Simulation summary

amorphous 1:1:4 indium-gallium-zinc oxide, Zn atom (bonded to 4 O; 3.78 Å from the defect) at an O vacancy holding one H (charge +1; as H on metal; the missing O was bonded to 1 In and 3 Zn; nearest metals Zn at 1.8 Å, Zn at 1.8 Å, Zn at 2.0 Å, In at 2.4 Å and Ga at 3.6 Å); r²SCAN (remark: not checked against measurements; a learned potential made the glass; without the cell's charged background, about 0.2 eV higher per unit of positive charge; with the core hole its sign may differ); initial-state Zn 1s core-level binding energy shift relative to the Zn average in the defect-free film: 0.36 eV; Zn 1s binding energy shift without final-state effects, relative to the same atom in the absence of the defect: 0.03 eV
amorphous In-Zn oxide (In:Zn = 1:3), Zn atom (bonded to 4 O; 1.95 Å from the defect) at an O vacancy (charge +2; the missing O was bonded to 1 In and 4 Zn; nearest metals Zn at 2.0 Å, Zn at 2.1 Å, Zn at 2.3 Å, In at 2.4 Å and Zn at 3.0 Å); r²SCAN (remark: not checked against measurements; a learned potential made the glass; includes a lasting rearrangement of the glass; without the cell's charged background, about 0.2 eV higher per unit of positive charge; with the core hole its sign may differ); initial-state Zn 1s core-level binding energy shift relative to the Zn average in the defect-free film: 0.26 eV; Zn 1s binding energy shift without final-state effects, relative to the same atom in the absence of the defect: -0.05 eV